Computed values

HSE06 on r²SCAN geometries run on melt-quenched amorphous InGaZnO₄ (quench rate 3 K/ps), In atom (bonded to 5 O at 2.08 to 2.39 Å), no defects, quench #3 (remark: such values missed their lab check, which had only other elements; a learned potential made the glass) finished: quadrupole coupling C_Q of ¹¹⁵In = 189 MHz